Computed values

* PbZnHg2S4 (I-42m): r2SCAN0 (remark: doubtful: it includes the strain energy of another functional's geometry) energy of mixing from PbHg3S4 and PbZn3S4 in the I-42m structure -12.48 meV/atom